fcc Cu Σ9 (221)[1-10] symmetrical tilt grain boundary with W impurity, ground-state solute position, one solute per 0.77 nm² of boundary | r2SCAN | shortest W-Cu distance from the solute: 2.56 Å | Bader charge of the W solute: 0.59 e | Voronoi volume of the W solute: 12.1 Å³